Q: What does r²SCAN+rVV10 give for the reaction O-H* + HfCp(NMe2)3 → O-Hf(C5H5)(NMe2)2* + HNMe2 (first ligand exchange) on hydroxylated monoclinic HfO2(-111), with 2.3 terminal OH and 2.3 bridging OH per nm² (1.31 nm² cell)?
A: The ZPE correction to the activation barrier, relative to the adsorbed state is -0.08 eV, the zero-point energy correction to the transition-state energy relative to the separated reactants is -0.06 eV and the zero-point energy correction to the adsorption energy before reaction is 0.02 eV.

Q: What does r²SCAN+rVV10 give for the reaction SiH2Cl2 → SiH2Cl* + Cl* (dissociative adsorption) on bare W(110) (1.13 nm² cell)?
A: The ZPE correction to the activation barrier, relative to the adsorbed state is -0.02 eV, the zero-point energy correction to the transition-state energy relative to the separated reactants is -0.06 eV, the zero-point energy correction to the adsorption energy before reaction is -0.04 eV and the ZPE contribution to the overall reaction energy, from the separated reactants to the product is -0.07 eV.

Task: estimate the r²SCAN+rVV10 result for the reaction O-H* + MoO2Cl2 → O-MoO2Cl* + HCl (first ligand exchange) on AlN(101̄0) fully covered by OH on the top Al sites and H on the top N sites, one per site (0.93 nm² cell).
Answer: ZPE correction to the activation barrier, relative to the adsorbed state -0.15 eV, zero-point energy correction to the transition-state energy relative to the separated reactants -0.11 eV, zero-point energy correction to the adsorption energy before reaction 0.04 eV and change in the reaction energy on including ZPE, for separated reactants going to separated products -0.11 eV

Task: estimate the r²SCAN+rVV10 result for the ligand transfer F* + Si(CH3)4 → CH3* + SiF(CH3)3, which hands CH3 to the added Al atom (originally bonded to 5 F) on α-AlF₃(011̄2) with a single AlF₃ ad-unit (1.92 nm² cell).
Answer: ZPE correction to the activation energy from the adsorbed state -0.05 eV, zero-point energy correction to the transition-state energy, relative to the separated reactants -0.05 eV and zero-point correction to the adsorption energy before reaction 0 eV

Q: What does r²SCAN+rVV10 give for the reaction SiH2(g) + CH3* → CH2(SiH3)* (insertion in a surface bond) at a surface C atom on 4H-SiC(0001̄) with H on all other sites (a neighbouring C bears H, 0.98 nm² cell)?
A: The ZPE correction to the activation barrier, relative to the adsorbed state is -0.06 eV.

Q: What does r²SCAN+rVV10 give for the ligand transfer F* + Hacac → acac* + HF, which hands acac to a top Y atom (originally bonded to 8 F) on YF3(010) (1.66 nm² cell)?
A: The ZPE correction to the activation energy from the adsorbed state is -0.05 eV, the zero-point energy correction to the transition-state energy, relative to the separated reactants is 0.01 eV, the zero-point correction to the adsorption energy before reaction is 0.06 eV and the zero-point correction to ΔE_r, non-interacting reactants to non-interacting products is -0.05 eV.

Task: estimate the r²SCAN+rVV10 result for the reaction SiH3CH3(g) → SiH2CH3* + H* (dissociative adsorption) at the two atoms of one dimer (bare Ge and bare Ge) on otherwise hydrogen-covered germanium (001)-(2×1) surface (2.56 nm² cell).
Answer: ZPE correction to the activation barrier, relative to the adsorbed state -0.04 eV, zero-point energy correction to the transition-state energy relative to the separated reactants -0.02 eV, zero-point energy correction to the adsorption energy before reaction 0.02 eV and ZPE contribution to the overall reaction energy, from the separated reactants to the product 0.02 eV

Task: estimate the r²SCAN+rVV10 result for the etch step *GaF3 + HF(g) → *GaF3-F + H (on 1 O) (HF splitting its H-F bond) on fluorinated β-Ga2O3(010), with 2.9 terminal F and 8.7 bridging F per nm² (1.37 nm² cell) (remark: the surface is metastable, as it has a lower form).
Answer: zero-point energy correction to the barrier relative to the adsorbed reactant -0.07 eV, ZPE correction to the transition-state energy relative to the separated reactants 0.00 eV, ZPE correction to the reactant adsorption energy 0.07 eV and ZPE(product) − ZPE(separated reactants) 0.13 eV

Task: estimate the r²SCAN+rVV10 result for the reaction Sn (adatom) + Si (top layer) → Sn (top layer) + Si (adatom) (an adatom's exchange into the top layer) on clean strained Si(001)-(2×1), ε_∥ = −3.0% (2.22 nm² cell).
Answer: zero-point correction to the activation barrier -0.03 eV and zero-point correction to ΔE_rxn 0.00 eV

Q: What does r²SCAN+rVV10 give for the reaction BH3(g) → BH2* + H* (dissociative adsorption) at the two atoms of one dimer (bare Ge and bare Ge) on clean Si₀.₇₅Ge₀.₂₅(001)-(2×1) strained to Si (−1.0%) (2.36 nm² cell) (remark: one random arrangement of the alloy)?
A: The ZPE correction to the activation barrier, relative to the adsorbed state is -0.05 eV, the zero-point energy correction to the transition-state energy relative to the separated reactants is 0.04 eV, the zero-point energy correction to the adsorption energy before reaction is 0.09 eV and the ZPE contribution to the overall reaction energy, from the separated reactants to the product is 0.06 eV.

Task: estimate the r²SCAN+rVV10 result for the etch step (*Si)2(*SiH)SiH + HCl(g) → (*Si)2SiHCl + *SiH2 (HCl breaking the Si-Si dimer bond; biaxially strained by -2%) on (2×1) Si(100) with one hydrogen atom chemisorbed on each atom of the surface dimers (1.14 nm² cell).
Answer: zero-point energy correction to the barrier relative to the adsorbed reactant -0.05 eV, ZPE correction to the transition-state energy relative to the separated reactants -0.02 eV, ZPE correction to the reactant adsorption energy 0.02 eV and ZPE(product) − ZPE(separated reactants) 0.07 eV

Q: What does r²SCAN+rVV10 give for the etch step *NiF + *F → NiF2(g) (the Ni is an adatom, and takes F from the terrace) on NiAl(110) with 4.3 fluorine atoms per square nanometre on the terrace (0.92 nm² cell)?
A: The zero-point correction to the activation barrier is -0.02 eV.

Q: What does r²SCAN+rVV10 give for the etch step *CuCl + *Cl → CuCl2(g) (the Cu is an adatom, and takes Cl from the terrace) on Cu(100) with 5.9 Cl per nm² on its terrace (1.01 nm² cell)?
A: The zero-point correction to the activation barrier is -0.01 eV.

Task: estimate the r²SCAN+rVV10 result for the etch step (*CH2)2(*O)SiF + H(g) → (*CH2)(*O)SiHF + *CH2• (H• breaking the Si-C back bond, from the Si side; CH2 in place of two of the site's O neighbours) on hydroxylated α-cristobalite SiO₂(101) surface with a single-silanol density of 4.9 OH/nm² (1.63 nm² cell).
Answer: ZPE correction to the activation energy from the adsorbed state 0.12 eV, zero-point energy correction to the transition-state energy, relative to the separated reactants 0.14 eV, zero-point correction to the adsorption energy before reaction 0.02 eV and ZPE(product) − ZPE(separated reactants) 0.16 eV

Task: estimate the r²SCAN+rVV10 result for the reaction N-AlMe(OiPr)* + NH3 → N-Al(NH2)(OiPr)* + CH4 (co-reactant's ligand exchange; following N-H* + AlMe2(OiPr) → N-AlMe(OiPr)* + CH4; the grafted Al is bonded to one N and two NH2 of the surface) on β-Si₃N₄ (0001) surface with NH₂ and NH densities of 6.0 and 6.0 nm⁻², respectively (1.50 nm² cell).
Answer: ZPE correction to the activation barrier, relative to the adsorbed state -0.13 eV, zero-point energy correction to the transition-state energy relative to the separated reactants -0.06 eV, zero-point energy correction to the adsorption energy before reaction 0.07 eV and change in the reaction energy on including ZPE, for separated reactants going to separated products 0.00 eV

Task: estimate the r²SCAN+rVV10 result for the etch step *Al + *OH + HBr(g) → *Al-Br + H2O(g) (HBr turning OH into H2O) on amorphous Al₂O₃ with an OH coverage of 7.2 nm⁻² (1.11 nm² cell) (remark: one patch of a glass that a learned potential made; other bonds change too; the saddle covers only a later part of the step; the surface is metastable, as it has a lower form).
Answer: ZPE(TS) − ZPE(IS), with IS the start of the reaction path -0.01 eV and zero-point energy correction to the transition-state energy, relative to the separated reactants 0.18 eV

Task: estimate the r²SCAN+rVV10 result for the reaction H* + H* → H2(g) (recombinative desorption) at the two atoms of one dimer (Ge-H and Ge-H) on H-covered Si(001)-2×1, with its top three layers of Ge (2.36 nm² cell) (remark: other bonds change too; the surface rearranged as it relaxed).
Answer: zero-point correction to the activation barrier -0.12 eV and change in the reaction energy on including ZPE, with the products fully separated -0.14 eV

Task: estimate the r²SCAN+rVV10 result for the reaction B (adatom) + Si (top layer) → B (top layer) + Si (adatom) (an adatom's exchange into the top layer) on clean Si0.75Ge0.25(001)-2×1, strained to the lattice of Si (−1.0%) (2.36 nm² cell) (remark: one random arrangement of the alloy).
Answer: zero-point correction to the activation barrier -0.03 eV and zero-point correction to ΔE_rxn -0.01 eV

Task: estimate the r²SCAN+rVV10 result for the etch step *Sr + *OH + HF(g) + NH3(g) → *Sr-F + H2O(g) + NH3(g) (HF turning OH into H2O, with NH3 as the proton's relay, with its F going to Sr) on hydroxylated tetragonal SrTiO3(001), SrO-ended, with 3.3 OH that bridge two Sr and 3.3 lattice OH per nm² (1.21 nm² cell) (remark: the saddle covers only a later part of the step; the saddle may be that of another motion; the surface is metastable, as it has a lower form).
Answer: ZPE(TS) − ZPE(IS), with IS the start of the reaction path -0.02 eV and zero-point energy correction to the transition-state energy, relative to the separated reactants 0.17 eV

Task: estimate the r²SCAN+rVV10 result for the reaction OH* + H* → O* + H2(g) (elimination from an adsorbed fragment; the group's H leaves with the other site's H) at two neighbouring top atoms (Ga-OH and Ga-H) on GaN(0001) surface with spectator H adatoms away from the reaction site (H on three top atoms in four, 1.05 nm² cell) (remark: the surface rearranged as it relaxed).
Answer: zero-point correction to the activation barrier -0.07 eV and change in the reaction energy on including ZPE, with the products fully separated -0.19 eV

Q: What does r²SCAN+rVV10 give for the reaction AsH3(g) + H* → AsH2* + H2(g) (exchange with a surface group; the molecule's H atom bonds to the surface group's H atom, and the rest of the molecule stays on the surface) at a surface P atom on H-covered GaP(001)-2×2 (one H on each dimer, 1.18 nm² cell)?
A: The ZPE correction to the activation barrier, relative to the adsorbed state is -0.06 eV, the zero-point energy correction to the transition-state energy relative to the separated reactants is -0.02 eV, the zero-point energy correction to the adsorption energy before reaction is 0.03 eV and the change in the reaction energy on including ZPE, for separated reactants going to separated products is -0.12 eV.

Task: estimate the r²SCAN+rVV10 result for the reaction W(CO)5* → W(CO)4* + CO* (further dissociation; following W(CO)6 → W(CO)5* + CO*; the grafted W is bonded to four Ru of the surface) on clean Ru(0001) (1.01 nm² cell) (remark: the saddle may be that of another motion).
Answer: zero-point correction to the activation barrier (from an intermediate) 0.01 eV

Task: estimate the r²SCAN+rVV10 result for the reaction Ru(dmbd)(CO)3 → Ru(dmbd)(CO)2* + CO* (dissociative adsorption; dmbd = 2,3-dimethylbutadiene) on TiN(100) surface without adsorbates (1.16 nm² cell).
Answer: ZPE correction to the activation barrier, relative to the adsorbed state -0.04 eV, zero-point energy correction to the transition-state energy relative to the separated reactants -0.05 eV and zero-point energy correction to the adsorption energy before reaction 0.00 eV

Q: What does r²SCAN+rVV10 give for the etch step (*N)(*O)2Si(NH2) + HF(g) + H2O(g) → (*N)(*O)2SiF + H2O(g) + NH3(g) (HF replacing NH2, with H2O as the proton's relay) on a-Si₂N₂O with coverages of 1.7 nm⁻² for NH₂, 3.4 nm⁻² for OH and 3.4 nm⁻² for NH (at the Si that starts bonded to O at 1.63, O at 1.64, N at 1.71 and N at 1.72 Å, whose 1.71 Å bond breaks, 1.18 nm² cell) (remark: one patch of a glass that a learned potential made; one site of one small amorphous model; the surface is metastable, as it has a lower form)?
A: The zero-point energy correction to the barrier relative to the adsorbed reactant is 0.00 eV, the ZPE correction to the transition-state energy relative to the separated reactants is 0.21 eV and the ΔE_ZPE (coadsorption of both molecules, before reaction) is 0.20 eV.